Computed values

rutile GeO2 in P42/mnm, F on O's site next to a vacancy of Ge, charge -2, spin 1/2, about Cs symmetry, nucleus: Ge with 6 O at 1.86 to 1.91 Å, 1.91 Å from the atom with the most spin by PBEsol on HSE06 geometries => quadrupole coupling eQVzz/h of ⁷³Ge 9.91 MHz, net spin on the atom (in its Voronoi cell) -0.006 electrons
low quartz (silicon(IV) oxide), Ge_Si–H_i center, charge 0, spin 1/2, about C1 symmetry, nucleus: Ge with 3 O at 1.74 to 1.80 Å, part of the defect and with the most spin by HSE06 (remark: this charge is never the stable one) => quadrupole coupling eQVzz/h of ⁷³Ge -15.8 MHz, field-gradient asymmetry η 0.62, net spin on the atom (in its Voronoi cell) 0.538 electrons, net s spin on the atom (in its PAW sphere) 0.204 electrons, net p spin on the atom (in its PAW sphere) 0.178 electrons, net d spin on the atom (in its PAW sphere) 0.009 electrons